* Ca2Zn3In (space group Cm), (010) surface, 9.1 Å film: r2SCAN+D3(BJ)-ATM surface energy 1.1 J/m²
* Sc5Co2In4 (space group Pbam), (100) surface, 11.2 Å film: LDA (remark: doubtful: it includes the strain energy of another functional's geometry) surface energy 1.4 J/m²
* LaHS2 (space group P21/m, #11), (110) surface, film thickness 10.1 Å: optB88-vdW surface energy 0.9 J/m²
* PdNi4Cu4 (space group I4/mmm, #139), (110) surface, film thickness 10.7 Å: HSE06 (remark: doubtful: it includes the strain energy of another functional's geometry) surface energy 0.9 J/m²
* FePt2Zn (space group P4/mmm, #123), (110) surface, film thickness 9.8 Å: r²SCAN surface energy 2.0 J/m²
* Sc2Pd3Al (space group P-3m1, #164), (10-10) surface, film thickness 7.8 Å: PET-OMat-S (machine-learned potential) surface energy 1.3 J/m²
* La2ScTe2S2 (space group I4/mmm), (100) surface, 7.2 Å film: LDA (remark: doubtful: it includes the strain energy of another functional's geometry) surface energy 0.7 J/m²
* La2PtPd2 (space group Immm, #71), (001) surface, film thickness 8.0 Å: MACE-MPA-0 (machine-learned potential) surface energy 1.1 J/m²
* ScNiAl2 (space group Cmcm, #63), (001) surface, film thickness 6.6 Å: GAM (remark: doubtful: it includes the strain energy of another functional's geometry) surface energy 2.5 J/m²
* Pd5CuGa6 (space group Cmmm, #65), (010) surface, film thickness 19.5 Å: PBEsol surface energy 1.0 J/m²
* Sc5Sb4Se (space group Immm, #71), (100) surface, film thickness 8.1 Å: LDA (remark: doubtful: it includes the strain energy of another functional's geometry) surface energy 1.2 J/m²
* Y3ZnGa2 (space group P4/mmm, #123), (110) surface, film thickness 9.9 Å: r²SCAN surface energy 1.1 J/m²
* Pd7Cu4Ga (space group P-3m1, #164), (10-10) surface, film thickness 3.7 Å: r²SCAN surface energy 1.7 J/m²
* Ag7Cu (space group P4/mmm, #123), (110) surface, film thickness 8.1 Å: HSE06 (remark: doubtful: it includes the strain energy of another functional's geometry) surface energy 0.9 J/m²
* Mg3Y3Ir2Au (space group P-62m), (10-10) surface, 12.7 Å film: PBEsol surface energy 1.3 J/m²
* CrAl (space group P4/nmm, #129), (100) surface, film thickness 11.9 Å: HSEsol (remark: doubtful: it includes the strain energy of another functional's geometry) surface energy 2.9 J/m²
* Ti4SiC2As (space group P-6m2, #187), (11-20) surface, film thickness 7.7 Å: SevenNet-l3i5 (machine-learned potential) surface energy 2.0 J/m²
* PdAu (space group Pmma, #51), (100) surface, film thickness 4.7 Å: HSE06 (remark: doubtful: it includes the strain energy of another functional's geometry) surface energy 1.1 J/m²
* CaNi4Si6 (space group I-42m, #121), (001) surface, film thickness 4.2 Å: r2SCAN+rVV10 surface energy 1.8 J/m²
* ScCoH3 (space group Cmcm, #63), (100) surface, film thickness 5.2 Å: PET-OMat-S (machine-learned potential) surface energy 1.5 J/m²
* CrRh3 (space group Pm-3m, #221), (111) surface, film thickness 6.5 Å: PBEsol surface energy 2.5 J/m²
* IrAl6Si2 (space group P-62m, #189), (10-10) surface, film thickness 5.8 Å: r2SCAN+SOC surface energy 0.9 J/m²
* MgRh4Ge6 (space group I-42m), (001) surface, 13.6 Å film: r2SCAN+SOC (remark: doubtful: it includes the strain energy of another functional's geometry) surface energy 1.4 J/m²
* CsLiCdTe2 (space group I-4m2, #119), (100) surface, film thickness 11.5 Å: PET-OMat-S (machine-learned potential) surface energy 0.3 J/m²